## NaVCl2F4 (space group No. 12)
DFT-r2SCAN results
F-site Vzz: 7.54 ×10²¹ V/m²
ηQ(F): 0.06